## the gas-phase reaction Ga(iPr)3 + H2O → Ga(iPr)2(OH) + C3H8
transition-state theory on r²SCAN-D4//PBE0-D3(BJ) results
remark: not checked against measurements; the barrier from the reactants' complex may be much higher
log10 of the rate per molecule in s⁻¹ under 100 Pa of the co-reactant (200 °C): -0.1
log10 of the rate per molecule in s⁻¹ under 100 Pa of the co-reactant (300 °C): 0.3
log10 of the rate per molecule in s⁻¹ under 100 Pa of the co-reactant (400 °C): 0.7

## electron-induced dipolar dissociation of gaseous WSF3 into F⁻ and WSF2⁺
r²SCAN-D4//ωB97X-D3(BJ) results
remark: not checked against measurements
thermochemical threshold energy at 0 K: 10.46 eV

## ZrB2 [P6/mmm, no. 191], Cu diffusing by the vacancy mechanism, substitutional on the Zr site, paired with a Zr vacancy, chemical potentials limited by the elemental phases or spontaneous vacancy formation, competing compounds neglected
r²SCAN results
remark: this method missed its lab check; may not be converged with the cell's size; an upper bound; diffusion in real samples may be far faster
activation energy of diffusion with equilibrium vacancies (Zr-rich): 9.48 eV
activation energy of diffusion with equilibrium vacancies (B-rich): 6.28 eV

## transition state for conversion of AlH(CH3)2 and N2H4 into AlH(NH2NH)(CH3) and CH4 by homogeneous vapor-phase protonolysis, reaction path with 2S+1 = 1
ωB97X-D3(BJ) results
H-C distance (forming bond): 1.42 Å
H-C Mayer bond order (forming bond): 0.45

## hydroxylated (0001) surface of α-Al2O3 at a bridging OH coverage of 15.3 nm⁻², band of the symmetric Mo-F stretch of F bonded to Mo (mixed with the bend of OH bonded to two Al; one mode per cell) at the reacting site after the step O-H* + O-MoF5* → (O)2MoF4* + HF (earlier: MoF6 binds at O-H and loses F as HF), supercell cross-section 1.4 nm²
r²SCAN+rVV10 results
remark: the product may have lower forms; less sure, as it couples to atoms that were held
share of the named motion in the band: 49 %

## amorphous SiO2 with 4.1 OH per nm², band of the bend of CH bonded to two C (the 3rd highest in wavenumber of 6 such; 2 modes per cell) at the reacting site after the step O-H* + SiPh(OMe)3 → O-SiPh(OMe)2* + MeOH, 1.5 nm² cell
r²SCAN+rVV10 results
remark: such values missed their lab check in r2SCAN+rVV10; one small patch, and a learned potential made the glass; the product may have lower forms
harmonic wavenumber of the band's lowest mode: 1188 cm-1
harmonic wavenumber of the band's highest mode: 1211 cm-1

## bcc Mo(110)/O (28.5 atoms/nm²)/bcc Mo(110) interface, bottom layer named first, in-plane close-packed directions parallel
PBEsol + Landauer transport results
remark: the same calculation in r2SCAN missed its lab check on sharp joins of pure metals; an idealized interface; its magnetic state is unsure; a lower structure may exist
specific resistance of one spin channel alone (spin up): 11.5 fΩ m²
specific resistance of one spin channel alone (spin down): 11.5 fΩ m²

## amorphous ternary oxide containing indium and gallium in a mole ratio of 3 to 1, O atom (bonded to 3 In; 2.72 Å from the defect) at an O vacancy (charge +2; the missing O was bonded to 3 In; nearest metals In at 2.2 Å, In at 2.3 Å, In at 2.3 Å, In at 3.6 Å and In at 3.6 Å)
LAK on r²SCAN geometries results
remark: such values missed their lab check; a learned potential made the glass
quadrupole coupling C_Q of ¹⁷O: 2.58 MHz

## Mo2N [I41/amd, no. 141], freestanding 0.8-nm-diameter nanowire oriented along the [100] direction, 18 atoms/cell, cell formula Mo12N6, 300 K, I ∥ wire axis, site-projected within atomic spheres
r²SCAN results
remark: partly reconstructed from the ideal cut
share of the ballistic conductance (on the undercoordinated atoms): 58.0 %

## CH4 adsorbed on the Ru (10-15) facet
RPBE//rev-vdW-DF2 results
remark: the same calculation in rev-vdW-DF2 missed its lab check
adsorption energy (negative if bound): 0.09 eV

## melt-quenched amorphous InGaZnO4 (quench rate 270 K/ps), O atom (bonded to 3 In and 1 Zn; 2.73 Å from the defect) at interstitial H (charge -1; as H on metal; nearest metals In at 1.8 Å, In at 1.9 Å, In at 2.6 Å, Zn at 3.2 Å and In at 3.6 Å)
LAK on r²SCAN geometries results
remark: such values missed their lab check; a learned potential made the glass; usually not the lowest form at this charge
quadrupole coupling C_Q of ¹⁷O: -2.60 MHz

## Al3Ti [I4/mmm], (211) surface, outer planes as cut: Al/Al/Al/Ti at depths of 0.0/0.4/0.8/1.3 Å, axes: 3.8 × 3.8 × 8.6 Å
rev-vdW-DF2 results
remark: not checked against measurements
work function: 4.4 eV

## non-crystalline In–Ga–Zn oxide with [In]:[Ga]:[Zn] = 4:2:3, O atom (bonded to 3 In and 1 Zn; 2.90 Å from the defect) at interstitial H (charge -1; as H on metal; nearest metals Zn at 1.7 Å, Zn at 1.8 Å, In at 2.4 Å, In at 3.2 Å and Ga at 3.2 Å)
r²SCAN results
remark: such values missed their lab check; a learned potential made the glass; usually not the lowest form at this charge; includes a lasting rearrangement of the glass
quadrupole coupling C_Q of ¹⁷O: -1.36 MHz
field-gradient asymmetry η: 0.82

## gas-phase ion-pair formation e⁻ + CoCp(CNMe) → CoCp⁺ + CNMe⁻ (as loosely held pieces) + e⁻, CNMe: methyl isocyanide
PBE0-D3(BJ)//ωB97X-D3(BJ) results
remark: not checked against measurements
thermochemical threshold energy at 0 K: 9.08 eV

## reaction Ti(N(CH3)2)Cl* → TiCl* + N(CH3)2* on Si-terminated C54-TiSi2(111)
r²SCAN+rVV10//rev-vdW-DF2 results
remark: this method puts whole depositions too far uphill
reaction energy (each species adsorbed separately): -0.03 eV

## SnZr2C MAX phase [P63/mmc, no. 194], cell and coordinates from the r²SCAN meta-GGA
r²SCAN results
ballistic conductance per area (across the (0001) plane): 0.349 ×10¹⁵ S/m²
ballistic conductance per area (across the (10-10) plane): 0.550 ×10¹⁵ S/m²
ballistic conductance per area (across the (11-20) plane): 0.555 ×10¹⁵ S/m²
ballistic conductance per area (across the (10-11) plane): 0.551 ×10¹⁵ S/m²

## Si-Si oxidation in the Si(SiH3)2(OH)-SiH3 silicon cluster model by H2O2(aq), 3 additional explicit water molecules, 1 M etchant, stepwise oxidation
LC-ωPBE-D3(BJ)/SMD//B3LYP-D4 results
remark: this method missed its lab check
Gibbs energy barrier at 25 °C (largest rise from the reactants or any minimum reached first): 119.0 kJ/mol
log10 of the Eyring rate per bond in s⁻¹ (25 °C, 1 mol/L of etchant): -8.1

## cubic Sc2O3, N-vacancy pair (N_O–Va_O), most stable configuration on the diffusion path
PBEsol results
remark: a rival form or path lies close; not checked against measurements
lowest principal value of the elastic dipole (positive if it expands the crystal) (charge +1, Fermi level at the valence band top): 0.1 eV
middle principal value of the elastic dipole (positive if it expands the crystal) (charge +1, Fermi level at the valence band top): 5.7 eV
highest principal value of the elastic dipole (positive if it expands the crystal) (charge +1, Fermi level at the valence band top): 6.5 eV

## Pt3Lu5 [P63/mcm, no. 193], cell and coordinates from the r²SCAN meta-GGA
PBEsol + Boltzmann transport with a constant relaxation time results
remark: the same calculation in r2SCAN missed its lab check on Hall coefficients for a constant mean free path; a component's sign depends on the scattering that is assumed
ordinary weak-field Hall coefficient at 295 K (negative if electron-like) (field along a): 2.33 ×10⁻¹⁰ m³/C
ordinary weak-field Hall coefficient at 295 K (negative if electron-like) (field along c): 0.848 ×10⁻¹⁰ m³/C
ordinary weak-field Hall coefficient at 295 K (negative if electron-like) (averaged over directions): 1.83 ×10⁻¹⁰ m³/C

## reaction Ti(N(CH3)2)2(NH2)* → Ti(N(CH3)2)2(NH)* + H* on N/Ti-terminated TiN(100)
rev-vdW-DF2 results
remark: this method puts whole depositions too far uphill
reaction energy (each species adsorbed separately): 0.27 eV

## cleavage of the ScI2–OH bond in gas-phase ScI2(OH)
B2GP-PLYP-D3(BJ)//ωB97X-D3(BJ) results
remark: not checked against measurements
bond dissociation energy at 0 K: 5.57 eV

## 2H-MoSe2 (P63/mmc) with As on 2.08% of the Se sites (6.7×10²⁰ cm⁻³), bulk layered crystal, periodic array of neutral dopants, at the undoped r2SCAN+rVV10 lattice, no spin-orbit coupling
TASK on r²SCAN+rVV10 geometries results
remark: the same calculation in HSE06 missed its lab check; the sampled k-points may miss some valleys
optical effective mass (undoped host with as many holes in jellium): 0.951 m_e
unscreened plasma energy (undoped host with as many holes in jellium): 0.988 eV

## the aqueous equilibrium [MnF2(H2O)4] ⇌ [MnF2(OH)(H2O)]⁻ + 2 H2O + H⁺
ωB97M-V/C-PCM//B3LYP-D4 with no outer waters and a literature proton hydration energy results
remark: the same calculation in ωB97M-V/SMD missed its lab check
pKa at 25 °C: 12.1

## 2H-WS2:Ta (P63/mmc, 12.5% W-site substitution, [Ta] = 2.3×10²¹ cm⁻³), bulk layered material, neutral dopants in a periodic supercell, r2SCAN+rVV10 lattice constants of the pristine host
r²SCAN on r²SCAN+rVV10 geometries results
remark: the same calculation in HSE06 missed its lab check
change from spin-orbit coupling in the optical effective mass (undoped host with as many holes in rigid bands): 0.0 %